r2SCAN+rVV10 run on strontium platinum gallium germanide (Sr3PtGa3Ge2) (No. 157), neutral missing Sr atom (v_Sr), 27-atom simulation cell finished: DOS near EF (about ±0.4 eV) = 0.363 states/eV per atom
r2SCAN+rVV10 run on intermetallic MnFe9CoPt (No. 99), Al at the Fe position (Al_Fe) (site 2 of 6), 1 out of 18 finished: DOS near EF (about ±0.4 eV) = 0.563 states/eV per atom, spin polarisation in the vicinity of the Fermi level = -46.38 %, highest spin magnetic moment among all atomic sites = 3.368 μ_B
r²SCAN run on intermetallic Au4Ag (No. 139), In at the Ag position (In_Ag), 1 out of 5 finished: DOS near EF (about ±0.4 eV) = 0.258 states/eV per atom
vdW-DF-cx run on yttrium germanide (Y5Ge3) (No. 193), Sb at the Ge position (Sb_Ge), 1 out of 12 finished: DOS near EF (about ±0.4 eV) = 0.658 states/eV per atom
HSE run on La2Cu2GeSn (No. 187), neutral Sn on the Ge site (Sn_Ge), 24-atom simulation cell finished: DOS near EF (about ±0.4 eV) = 0.280 states/eV per atom
GGA-PBEsol run on barium palladium zinc germanide (Ba2PdZn4Ge3) (No. 21), Ga at the Zn position (Ga_Zn) (site 1 of 3), 1 out of 12 finished: DOS near EF (about ±0.4 eV) = 0.287 states/eV per atom
GGA-PBEsol run on La2Rh5B4 (Fmmm) finished: DOS near EF (about ±0.4 eV) = 0.344 states/eV per atom
MS1 run on nickel copper oxide (NiCu3O6) (No. 65), Cd at the Cu position (Cd_Cu) (site 1 of 2), 1 out of 9 finished: DOS near EF (about ±0.4 eV) = 0.261 states/eV per atom, spin polarisation in the vicinity of the Fermi level = -16.58 %, total spin magnetic moment of the cell = 10.06 μ_B, highest spin magnetic moment among all atomic sites = 1.019 μ_B
AM05 run on intermetallic RuNiGaAl (No. 47), Sn at the Al position (Sn_Al), doped with 12.5% tin finished: DOS near EF (about ±0.4 eV) = 0.374 states/eV per atom
BEEF-vdW run on intermetallic Sc12TiIn3 (No. 123) finished: DOS near EF (about ±0.4 eV) = 1.457 states/eV per atom
r²SCAN run on Y2ScGa2 (P4/mbm), Hg substituting for Ga, 1 in 12 finished: DOS near EF (about ±0.4 eV) = 0.912 states/eV per atom
GGA-PBEsol run on indium rhenium oxide (In6ReO12) (No. 148) finished: DOS near EF (about ±0.4 eV) = 0.248 states/eV per atom, spin polarisation in the vicinity of the Fermi level = 46.63 %, highest spin magnetic moment among all atomic sites = 0.462 μ_B
OFR2 run on Fe4Co2SnSi (P-4m2), Ru substituting for Fe (13-fold site), 1 in 16 finished: DOS near EF (about ±0.4 eV) = 0.626 states/eV per atom, spin polarisation in the vicinity of the Fermi level = -5.88 %, total spin magnetic moment of the cell = 41.14 μ_B, highest spin magnetic moment among all atomic sites = 2.832 μ_B
SOGGA11 run on intermetallic Co2Ni3Al3 (No. 38) finished: DOS near EF (about ±0.4 eV) = 0.789 states/eV per atom, spin polarisation in the vicinity of the Fermi level = -27.87 %, highest spin magnetic moment among all atomic sites = 0.655 μ_B
r²SCAN run on intermetallic Ti2Ni (No. 227) finished: DOS near EF (about ±0.4 eV) = 1.231 states/eV per atom
MVS run on niobium tungsten carbide (Nb4W2C5) (No. 5), vanadium at the W position, doped with 25% vanadium finished: DOS near EF (about ±0.4 eV) = 0.392 states/eV per atom
DFT-LDA run on strontium lanthanum yttrium oxide (Sr2LaYO8) (No. 8) finished: DOS near EF (about ±0.4 eV) = 0.815 states/eV per atom
r²SCAN run on Ti2TaMoCo8 (Pmm2), Sc substituting for Ti (next to 12 Co, 2 Ta and 2 Ti), 1 in 4 (remark: doubtful) finished: DOS near EF (about ±0.4 eV) = 0.994 states/eV per atom, spin polarisation in the vicinity of the Fermi level = -22.14 %, total spin magnetic moment of the cell = 21.66 μ_B, highest spin magnetic moment among all atomic sites = 1.489 μ_B
HISS run on Hf6Zr2CN7 (No. 47), neutral missing Hf atom (v_Hf) (site 1 of 4), 32-atom simulation cell finished: DOS near EF (about ±0.4 eV) = 0.201 states/eV per atom
r²SCAN run on titanium palladium antimonide (Ti10PdSb5) (No. 5), neutral Ti on the Sb site (Ti_Sb) (next to 2 Pd and 8 Ti), 32-atom simulation cell finished: DOS near EF (about ±0.4 eV) = 0.902 states/eV per atom
HSE run on Hf2MnIr2NiAl2 (P-4m2) finished: DOS near EF (about ±0.4 eV) = 0.263 states/eV per atom
r2SCAN+SOC run on calcium tin bismuth oxide (Ca2SnBiO6) (No. 146), neutral interstitial H (H_i), 30-atom simulation cell finished: DOS near EF (about ±0.4 eV) = 0.060 states/eV per atom
r²SCAN run on calcium palladium gold silicide (Ca2Pd3AuSi4) (No. 115) finished: DOS near EF (about ±0.4 eV) = 0.442 states/eV per atom
GGA-PBEsol run on barium iridium zinc nitride (Ba2IrZnN) (No. 123), Cu at the Zn position (Cu_Zn), doped with 25% copper finished: DOS near EF (about ±0.4 eV) = 0.484 states/eV per atom